Simulation summary

CrRb2Cl2Br2 (I4/mmm), AFM stacking of FM (001) layers | r²SCAN (remark: doubtful: it includes the strain energy of another functional's geometry) | energy relative to the FM-initialized state: -29.13 meV per Cr atom
Sb2CrO2S3 (I4/mmm), no spin | HISS (remark: doubtful: it includes the strain energy of another functional's geometry) | energy relative to the FM-initialized state: 2829 meV per Cr atom
SrCrF4 (I4/mcm), no spin | LDA+U (remark: doubtful: it includes the strain energy of another functional's geometry) | energy relative to the FM-initialized state: 3732 meV per Cr atom